DFT results

crystal & symmetry & method & formation energy per atom [eV atom⁻¹] \\
\hline
Bi1 Nb2 O7 & P2$_1$/c & r²SCAN+rVV10 & -2.40 \\
Ag3ScZrTe5 & Pnma & r²SCAN+rVV10 & -0.66 \\